First-principles data

| Crystal | Case | Functional | off-center displacement of In [angstrom] |
|---|---|---|---|
| ZnTe | In-on-Zn substitution (In_Zn), q = +1 | r²SCAN | 0.00 |